Simulation summary

| formula | space group | case | theory | remark | result |
|---|---|---|---|---|---|
| AgInF4 | P21/c | - | r2SCAN meta-GGA | - | rms vibrational amplitude of Ag in the a direction at 298 K 0.227 angstrom; r.m.s. amplitude of vibration of silver parallel to the b axis at 298 K 0.209 angstrom; u_rms,∥c(Ag, 298 K) 0.169 angstrom; rms vibrational amplitude of In in the a direction at 298 K 0.122 angstrom; r.m.s. amplitude of vibration of indium parallel to the b axis at 298 K 0.099 angstrom; u_rms,∥c(In, 298 K) 0.101 angstrom |
| NdOF | Pnma | - | r2SCAN meta-GGA | - | neodymium phonon band centre 149 cm^-1; oxygen phonon band centre 425 cm^-1; fluorine phonon band centre 225 cm^-1 |
| TiSn₆F₁₆ | C2/c | - | r2SCAN+rVV10 and r2SCAN | - | wavenumber of the most intense infrared band 385 cm^-1; IR intensity of the most intense mode 1412 km/mol; sum of infrared (IR) band intensities 10738 km/mol; highest polar longitudinal optical phonon frequency 615 cm^-1 |
| In₂Se₂S | I4₁md | - | r2SCAN+rVV10 | - | highest phonon frequency ω_max 360 cm^-1; highest LO phonon frequency at Γ 359 cm^-1; mean phonon frequency 149 cm^-1; Debye temp. (from avg. phonon frequency) 286 K; maximum phonon gap width Δω_max 79 cm^-1; vibrational zero-point energy 27.7 meV atom⁻¹ |
| Ag₂MnSnS₄ | I-4 | at 300 K | r2SCAN meta-GGA | - | median phonon MFP for thermal transport 16 nm; median vg of heat-carrying phonons 1.5 km s⁻¹; median relaxation time of heat-carrying phonons 11 ps |
| C8H4MnO4 | P2/c | - | r2SCAN+rVV10 | - | highest phonon frequency ω_max 3204 cm^-1; mean phonon frequency 938 cm^-1; Debye temp. (from avg. phonon frequency) 1800 K; maximum phonon gap width Δω_max 1514 cm^-1; vibrational zero-point energy 174.5 meV atom⁻¹; constant-volume specific heat (Cv, 298 K) 0.849 kJ/(kg K) |
| α-Na₃AlF₆ | - | - | r2SCAN meta-GGA | - | highest phonon frequency ω_max 683 cm^-1; highest LO phonon frequency at Γ 683 cm^-1; mean phonon frequency 289 cm^-1; Debye temp. (from avg. phonon frequency) 554 K; maximum phonon gap width Δω_max 96 cm^-1; vibrational zero-point energy 53.7 meV atom⁻¹ |
| BaCaMgBi₂ | Cmc2₁ | free carriers (electrons) | r2SCAN with spin–orbit coupling | The undoped crystal's own electrons and holes change the coefficient by 10 μV/K or more up to 10¹⁸ per cm³ at 300 K, up to 10¹⁹ at 600 K and up to 10²⁰ at 900 K, and the second set's often at heavier doping and lower temperature too. Those values hang on the gap, and on giving electrons and holes the same relaxation time. r2SCAN usually makes a gap too narrow. HSE06 gives these bands a gap of 0.11 eV | thermopower S with 1e+18 carriers/cm³ at 300 K -89 uV/K; thermopower S with 1e+19 carriers/cm³ at 300 K -184 uV/K; thermopower S with 1e+20 carriers/cm³ at 300 K -59 uV/K |
| chalcopyrite CuBSe₂ | - | free carriers (electrons) | HSE06 with spin–orbit coupling | - | thermopower S with 1e+18 carriers/cm³ at 600 K -493 uV/K; thermopower S with 1e+19 carriers/cm³ at 600 K -301 uV/K; thermopower S with 1e+20 carriers/cm³ at 600 K -157 uV/K; thermopower S with 1e+21 carriers/cm³ at 600 K -71 uV/K |
| yavapaiite-type BaGe(PO₄)₂ | C2/m | at 600 K | r2SCAN meta-GGA | - | median heat-carrier speed in the least thermally conductive direction 2.3 km s⁻¹; median lifetime of phonons carrying heat along the worst-conducting direction 2.3 ps |
| YInWO₆ | P4₂nm | hole-type charge carriers | r2SCAN with spin–orbit coupling | - | thermopower S with 1e+18 carriers/cm³ at 600 K 694 uV/K; thermopower S with 1e+19 carriers/cm³ at 600 K 496 uV/K; thermopower S with 1e+20 carriers/cm³ at 600 K 300 uV/K; thermopower S with 1e+21 carriers/cm³ at 600 K 124 uV/K |
| BaZnGeSe4 | Ama2 | at 600 K | r2SCAN+rVV10 | - | κL 0.99 W m-1 K-1; κL (isotopically pure) 0.99 W m-1 K-1; κ_lat (grain size 100 nm) 0.79 W m-1 K-1; phonon thermal diffusivity 0.69 mm²/s; heat capacity at constant volume (Cv) 1.43 MJ/(m³ K); mode-heat-capacity-weighted average anharmonic linewidth as a percentage of frequency 4.1 |
| K2Ag2GeS4 | Fddd | - | r2SCAN meta-GGA | - | potassium phonon band centre 98 cm^-1; silver phonon band centre 79 cm^-1; germanium phonon band centre 207 cm^-1; sulfur phonon band centre 229 cm^-1 |
| La₂SeS₂ | P-3m1 | - | r2SCAN+rVV10 and r2SCAN | - | Fröhlich polaron constant α of conduction electrons 1.70; electron polaron stabilization energy 53 meV; electron effective mass including polaronic renormalisation 0.96 m_e; hole Fröhlich parameter αh 1.49; hole-polaron binding energy Eb 47 meV; polaron effective mass mp* (holes) 0.71 m_e |
| BaCa₂Te₃ | P-3m1 | - | r2SCAN+rVV10 | - | highest phonon frequency ω_max 214 cm^-1; mean phonon frequency 110 cm^-1; Debye temp. (from avg. phonon frequency) 211 K; maximum phonon gap width Δω_max 0 cm^-1; vibrational zero-point energy 20.5 meV atom⁻¹; constant-volume specific heat (Cv, 298 K) 0.243 kJ/(kg K) |
| Zn₂HfO₄ | C2/m | - | HSE06 hybrid DFT | - | optical permittivity ε_opt 3.62; RI 1.90; Δn 0.082; optical reflectivity at photon energies below Eg 0.097; clamped-ion polarisability 9.91 Å³ per formula unit |